Calculated properties

## Sr5Pb3F (space group No. 69), As_Pb (9-fold site), substituted fraction x = 1/12
r2SCAN results
density of states within about 0.4 eV of the Fermi level: 0.503 states/eV per atom

## VMnNi14 (space group No. 123), neutral vanadium antisite on the Ni site (site 5 of 5), pure-element reservoirs, 32-atom supercell
SevenNet-l3i5 (machine-learned potential) results
defect formation energy: -0.66 eV

## CrPS3Te (space group No. 12)
HISS results
net moment: 0.50 μB per atom

## NbMnIrAl (space group No. 216), (110) face, 8.6 Å thick film
HISS results
largest spin moment on one atom: 4.342 μB